Computed values

gaseous Ru(EtCp)Me(CO), name: carbonyl(ethylcyclopentadienyl)(methyl)ruthenium / binary-encounter-Bethe (BEB) theory on G0W0 levels//ωB97X-D3(BJ) (remark: not checked against measurements) / electron collisional ionisation rate coefficient in a Maxwellian plasma with kT_e = 2 eV 1.5e-15 m³/s / electron collisional ionisation rate coefficient in a Maxwellian plasma with kT_e = 3 eV 9.4e-15 m³/s / electron collisional ionisation rate coefficient in a Maxwellian plasma with kT_e = 5 eV 5e-14 m³/s / electron collisional ionisation rate coefficient in a Maxwellian plasma with kT_e = 10 eV 2.3e-13 m³/s
gas-phase insertion MoCp2Cl2 + SiH2 → Mo(SiH2Cl)Cp2Cl / transition-state theory with Eckart tunneling on ωB97M-V//ωB97X-D3(BJ) (remark: this method missed its lab check on rates; spin-contaminated; overstated, as the saddle lies below the reactants; may be far slower at low pressure) / log₁₀[k∞(100 °C)/(cm³ molec⁻¹ s⁻¹)] -11.8 / log₁₀[k∞(200 °C)/(cm³ molec⁻¹ s⁻¹)] -12.4 / log₁₀[k∞(300 °C)/(cm³ molec⁻¹ s⁻¹)] -12.8 / log₁₀[k∞(400 °C)/(cm³ molec⁻¹ s⁻¹)] -13.0
aqueous SiF3-N(CH3)SiH3 + HF reaction (Si–N cleavage, SiCN cluster model), 3 additional explicit H₂O, etchant at 1 mol L⁻¹, associative reaction path / ωB97M-V/SMD//B3LYP-D4 (remark: this method missed its lab check; ωB97M-V's Si-N barriers are far below those from measured etch rates) / gas-phase ΔEel part of the activation Gibbs energy at 25 °C 92.6 kJ mol⁻¹ / continuum solvation component of the Gibbs free energy barrier at 25 °C -31.4 kJ mol⁻¹ / zero-point correction to the Gibbs free energy barrier at 25 °C -8.3 kJ mol⁻¹ / ΔH‡_thermal (25 °C, excl. ZPE) 0.4 kJ mol⁻¹ / −TΔ‡S (25 °C) -3.9 kJ mol⁻¹
CH3OH on F/Ir(211) at an F precoverage of 12.8 atoms/nm², supercell area of 1.09 nm² / r2SCAN+rVV10//rev-vdW-DF2 (remark: the same calculation in rev-vdW-DF2 missed its lab check on clean surfaces) / adsorption energy, with more negative values meaning stronger binding -1.45 eV / shift in adsorption energy vs. the clean surface (positive if weaker) -0.34 eV
a-GaZnO (Ga:Zn = 1:5), Zn atom (with a share of the trapped electrons; neighbours O at 1.92, 1.97 and 2.11 Å; nearest metal Zn at 2.38 Å; 1.75 Å from the defect) at an O vacancy (charge 0; the missing O was bonded to 4 Zn; nearest metals Zn at 1.6 Å, Zn at 1.7 Å, Zn at 1.9 Å, Zn at 2.4 Å and Zn at 3.1 Å) / HSE06 on r2SCAN geometries (remark: such values missed their lab check; a learned potential made the glass) / ⁶⁷Zn quadrupolar coupling constant C_Q 21.6 MHz / electric field gradient asymmetry parameter 0.25
acid hydrolysis of the Si-O bond of Si(CH2CH2CF3)(OH)2-OSiH3 by H3O⁺ in water (cluster model of a low-k film or silane monolayer), 3 additional explicit H₂O, etchant at 1 mol L⁻¹, associative reaction path / PBE0-D3(BJ)/SMD//B3LYP-D4 (remark: this method missed its lab check; probably too high, as the hydronium must stay beside the bond) / relative Gibbs energy of the pre-reactive complex (25 °C, separated reactants as zero) 37.5 kJ mol⁻¹ / ΔG(separated reactants → TS1) for Si-O formation with 2 H transfers at 25 °C 94.9 kJ mol⁻¹ / free energy ΔG of the reaction intermediate referenced to infinitely separated reactants (adduct, 25 °C) 85.6 kJ mol⁻¹ / ΔG(TS2, Si–O cleavage + H transfer) vs. separated reactants at 25 °C 96.3 kJ mol⁻¹ / relative free energy of the product complex (PC) at 25 °C, with the sum of the isolated reactants set to zero 48.0 kJ mol⁻¹
(La, N) co-substituted perovskite SrZrO3 (1 La on Sr sites and 1 N on O sites per 8 formula units), most favorable arrangement found, cell and ions relaxed, space group Pm, pseudo-cubic axes with a ≤ b ≤ c, monodomain fixed-strain response at 0 K / DFT (LDA) (remark: not checked against measurements; the cell is polar, so this may be a frozen ferroelectric's response) / large-signal permittivity along c over ±1 MV/cm 38.4 / electric-field-induced polarisation in the c direction at 1 MV/cm 3.31 μC cm⁻² / stored energy density U under an electric field of 1 MV/cm along c 1.65 J/cm³
atomic silicon adsorbed on ruthenium (0001) with silicon preadsorbed at 11.8 atoms/nm², supercell area of 1.02 nm² / rev-vdW-DF2 (remark: this method missed its lab check on clean surfaces; the layer has a lower arrangement that the search missed) / formation energy relative to SiH4(g) and H2(g) -0.78 eV / shift in adsorption energy vs. the clean surface (positive if weaker) 0.47 eV
amorphous Ga-Zn oxide (Ga:Zn = 1:2), Zn atom (bonded to 4 O; 2.57 Å from the defect) at interstitial H (charge -1; as a hydroxyl; nearest metals Zn at 2.3 Å, Zn at 2.4 Å, Zn at 2.6 Å, Zn at 2.7 Å and Ga at 3.0 Å) / DFT-r2SCAN (remark: not checked against measurements; a learned potential made the glass; metals trap two of the electrons, and in HSE06 such forms are almost never as stable as charge +1; includes a lasting rearrangement of the glass; without the cell's charged background, about 0.2 eV higher per unit of positive charge; with the core hole its sign may differ) / Zn 1s binding energy shift in the initial-state approximation, relative to the Zn mean in the pristine film 0.13 eV / initial-state ΔBE(Zn 1s) vs. the same atom without the defect 0.11 eV
Be-doped antipolar orthorhombic Pbca Hf0.5Zr0.5O2 with 3.12% Be on the cation sites and 1.56% charge-compensating O vacancies on the O sites, epitaxial constraint: polar phase (001), biaxial strain -2%, orientation of lowest energy for this phase, 1 SQS, Zr16Hf15BeO63 / HSE06 on r2SCAN+rVV10 geometries (remark: not checked against measurements) / relative energy (polar Pca2_1 film = 0) -36.1 meV per formula unit
single Rh-for-Mo substitution 2.4 Å deep in the Si-terminated (10-11) slab of hexagonal MoSi2 / BEEF-vdW on rescaled rev-vdW-DF2 geometries (remark: the same calculation in rev-vdW-DF2 missed its lab check on pure metals) / substitution energy of Rh for Mo relative to bulk Rh and bulk Mo -0.20 eV / energy of segregation from the corresponding site 4.6 Å deep to this site (negative if favorable) -0.60 eV
GaN(0001), with NH2 on three in four of the top Ga atoms and NH3 on the rest, after adsorbing 5.7 HF per nm², 1.05 nm² cell / r2SCAN+rVV10 (remark: the polar slab has an unscreened field) / ΔV_vac relative to the unmodified surface, referenced to the bulk-like potential in the slab interior 0.36 eV
the reaction CH3* → CH2* + H* on Si-terminated CoSi2(111) precovered with 5.4 CH3 per nm², 1.12 nm² cell / RPBE//rev-vdW-DF2 (remark: the surface itself rearranges; the layer rearranges into a lower form than its reference; counts from the reactant's rearranged layer) / activation energy from the adsorbed reactant 1.18 eV
Ta2C in P-3m1, O at an interstitial site, alternative low-energy configuration, O coordinated to 6 Ta and 2 C, 2.17 Å from the closest Ta site of the defect-free lattice / DFT-r2SCAN (remark: rough, from a coarse k-mesh) / Ω_rel 2.5 Å3
adsorbed Ni monomer on W(110) stretched biaxially by 3% / r2SCAN+rVV10 (remark: not checked against measurements) / activation energy for adatom hopping along the easiest direction 0.484 eV
gas-phase dissociative ionization e⁻ + ZnCl2(NHMe2) → ZnCl2⁺ + HNMe2 + 2 e⁻ / CCSD(T)//ωB97X-D3(BJ) (remark: not checked against measurements) / thermodynamic threshold energy at 0 K 12.92 eV
bixbyite Y2O3, Ca–H defect pair (Ca_Y–H_i), q = 0, Y site (6 × O, 2.28 Å) / DFT-r2SCAN (remark: such values missed their lab check, which had only other elements) / initial-state shift in Y 3d core-electron binding energy (ΔCEBE) from its perfect-crystal value, for a single atom 2.9 Å from the defect center 0.08 eV / initial-state shift in Y 3d core-electron binding energy (ΔCEBE) from its perfect-crystal value, for a single atom 3.1 Å from the defect center -0.13 eV / initial-state shift in Y 3d core-electron binding energy (ΔCEBE) from its perfect-crystal value, for a single atom 3.2 Å from the defect center 0.08 eV / yttrium 3d initial-state core-level shift (CLS) in binding energy with respect to the pristine crystal, for the one atom with the lower value among 2 inequivalent types 3.4 Å from the center of the defect -0.03 eV / initial-state Y 3d core-level binding energy shift relative to the pristine crystal for an atom 3.4 Å from the defect center (higher value of 2 inequivalent site types at that distance) 0.23 eV / initial-state shift in Y 3d core-electron binding energy (ΔCEBE) from its perfect-crystal value, for a single atom 4.1 Å from the defect center -0.12 eV
free-standing (011) slab of polar orthorhombic (Pca21) Hf0.5Zr0.5O2 with 12 cation layers, 3 H2O adsorbed per side and 1 H⁺ moved to the negative side from the positive side for every 37 Å², alternately stacked Hf and Zr planes, polar direction parallel to c / r2SCAN+rVV10 (remark: not checked against measurements) / deviation of the cation interplanar spacing d_8,9 from its bulk value (planes indexed from the surface with positive polarization charge) 0.1 % / deviation of the cation interplanar spacing d_10,11 from its bulk value (planes indexed from the surface with positive polarization charge) 1.0 %
hydroxylated (0001)-oriented α-Al2O3 slab with 5.1 singly coordinated and 5.1 bridging OH groups per nm², Si atom (in C4H13N2Si; bonded to H and 2 N, and to O of the surface) of the adsorbed product of the step O-H* + SiH(NMe2)3 → O-SiH(NMe2)2* + HNMe2, at a coverage of 0.73/nm² / HSE06 ΔSCF on r2SCAN+rVV10 geometries (remark: not checked against measurements; the product may have lower forms) / Si 2p3/2 core-level shift with respect to Si with H and 3 N neighbors in free SiH(NMe2)3 0.42 eV
SiO2(101) (α-cristobalite, 4.9 single silanols/nm²), reaction O-Al(OMe)2* + H2O → O-Al(OH)(OMe)* + MeOH (co-reactant's ligand exchange; following O-H* + Al(OMe)3 → O-Al(OMe)2* + MeOH; the grafted Al is bonded to one O and one OH of the surface), cell area 1.63 nm² / HSE06-D3(BJ)//r2SCAN+rVV10 with a ωB97M-V cluster correction (remark: not checked against measurements) / adsorption energy E_ads of the reactant (negative = exothermic) -0.92 eV / E(separated products) − E(separated reactants) 1.11 eV / reaction energy from isolated reactants to adsorbed products (before desorption) -0.70 eV / desorption energy E_des of the gaseous product 1.81 eV
a-HfO2 (6.7 OH/nm²), surface Hf atom (bonded to 6 O and H, and to Si of the adsorbate; 1.6 Å below the adsorbate-free surface's top heavy atom) beside intact adsorbed SiH2, at a coverage of 0.84/nm² / PBEsol ΔSCF on r2SCAN+rVV10 geometries (remark: its lab check passed, but had no case like this; one small patch, and a learned potential made the glass; its calibration, in a metal, may not carry over; at best metastable, as a reacted form is lower; a bond of the surface opens; less sure for a transition metal in a compound) / Hf 4f7/2 core-level binding energy (CLBE, from the surface's pre-adsorption vacuum level, aligned to one measured peak) 19.78 eV
vapor-phase conversion of SiCl(CH3)3 and CH3 into Si(CH3)3 and CH3Cl by an abstraction mechanism / ωB97X-D3(BJ) / r(C–Cl) for the bond formed in the second product 1.77 angstrom / Mayer bond order between the newly bonded C and Cl atoms in the second product 0.97 / C Hirshfeld charge (product 2) -0.08 e
Ni2Al3 in P-3m1, vacancy-assisted Re migration, replacing aluminum, with an aluminum-site vacancy as its partner / RPBE on r2SCAN geometries (remark: the same calculation in r2SCAN missed its lab check) / activation energy for diffusion with a frozen-in vacancy concentration 1.04 eV
amorphous In2O3, O atom (bonded to 3 In at 2.10 to 2.11 Å), defect-free, quenched sample 7 / DFT-r2SCAN (remark: such values missed their lab check; a learned potential made the glass) / ¹⁷O NMR quadrupolar coupling parameter C_Q 4.30 MHz / electric field gradient asymmetry parameter 0.41
the aqueous cleavage of the Si-O bond of Si(OSiH3)(OH)2-OSiH3 (a cluster model of SiO2) by water, no further explicit waters, etchant at 1 mol/L, associative path / PBE0-D3(BJ)/SMD//B3LYP-D4 (remark: this method missed its lab check; the change with temperature is unreliable) / log10 of the Eyring rate constant per bond (s⁻¹) in pure water at 80 °C -8.8 / log10 of the Eyring rate constant per bond (s⁻¹) in pure water at 160 °C -5.8
adsorbate-free Ge(001)-(2×1), reaction GeH3CH3(g) → GeH2CH3* + H* (dissociative adsorption) at the two atoms of one dimer (bare Ge and bare Ge), 2.56 nm² supercell / transition-state theory on HSE06-D3(BJ)//r2SCAN+rVV10 (remark: r2SCAN+rVV10 missed its lab check on barriers) / log10(rate/s⁻¹) per free site from the gas at 1 Torr, 300 °C 0.9 / log10(rate/s⁻¹) per free site from the gas at 1 Torr, 400 °C 1.1 / log10(rate/s⁻¹) per free site from the gas at 1 Torr, 500 °C 1.2 / log10 of the rate coefficient in s⁻¹ for crossing the barrier out of the adsorbed state at 300 °C 6.3 / log10 of the rate coefficient in s⁻¹ for crossing the barrier out of the adsorbed state at 400 °C 7.2 / log10 of the rate coefficient in s⁻¹ for crossing the barrier out of the adsorbed state at 500 °C 7.9
β-Si3N4(0001) with 6.0 NH2 and 6.0 NH per nm², C atom (in C4H14HfN3; bonded to 3 H and N; one of 4 alike) of the adsorbed product of the step N-Hf(NMe2)3* + NH3 → N-Hf(NH2)(NMe2)2* + HNMe2 (earlier: Hf(NMe2)4 binds at N-H and loses NMe2 as HNMe2), coverage 0.67 per nm² / HSE06 ΔSCF on r2SCAN+rVV10 geometries (remark: not checked against measurements; the product may have lower forms) / core-level shift of C 1s, referenced to C bonded to 3 H and N in isolated Hf(NMe2)4, mean of 8 such atoms -1.75 eV
Ti2AlN in P63/mmc, B at an interstitial site, B2H6 and H2 partial pressures of 1 bar each, compound formation neglected / RPBE on rescaled r2SCAN geometries (remark: not checked against measurements) / log10 of the equilibrium concentration of dissolved B in atoms per host atom at 100 °C -7.6 / log10 of the equilibrium concentration of dissolved B in atoms per host atom at 400 °C -2.0
HfN in Fm-3m, vacancy-assisted Ir migration, at a N lattice site with a paired N vacancy, rich limits bounded by the pure elements or by spontaneously forming vacancies, no competing compounds included / PBEsol on r2SCAN geometries (remark: the same calculation in r2SCAN missed its lab check; diffusion in real samples may be far faster) / diffusion activation energy at the equilibrium vacancy concentration under Hf-rich conditions 3.38 eV / diffusion activation energy at the equilibrium vacancy concentration under N-rich conditions 5.28 eV
substrate-free Hf0.5Zr0.5O2 film 6 cation layers thick, cut parallel to the (001) plane of the monoclinic P21/c crystal, Hf and Zr planes in alternation, 2×1 cell, bare slab, 1 Mg substituted for Hf and 1 O vacancy per 53 Å² cell, dopants in the surface cation layer of the pre-doping lower-vacuum-level face / PBEsol on r2SCAN+rVV10 geometries (remark: not checked against measurements) / solution energy of Mg taking up rock-salt MgO and giving off monoclinic HfO2 -0.166 eV per Mg / vacuum-level offset relative to its undoped value (high-E_vac face minus low-E_vac face, labelled prior to doping) 0.58 eV
HfO2 on Ge(001), added Cl atom (bonded to 1 Ge at 2.22 Å and 1 Hf at 3.03 Å with an angle of 125°; 1.2 Å into the amorphous HfO2 from the interface) at a Ge dangling bond (backed by three Ge) with added Cl (charge 0; 0.2 Å into the amorphous HfO2 from the interface) in a stack / PBEsol ΔSCF on HSE06 geometries (remark: atoms' shifts narrowly missed their lab check; one small model of the interface; includes a wider rearrangement of the stack) / Ge-VBM-referenced Cl 2p3/2 binding energy Eb with single-line calibration to experiment 199.03 eV
polar Pca21 HfO2 containing 6.25 Y atoms per 100 cation sites and 1.56 compensating vacancies per 100 O sites (dopants successively filling adjacent cation sheets normal to [001]), Hf30Y2O63 cell at zero stress, coherent polarization reversal via the tetragonal structure / HSE06 on r2SCAN+rVV10 geometries (remark: not checked against measurements) / energy barrier for polarization reversal 65.5 meV per formula unit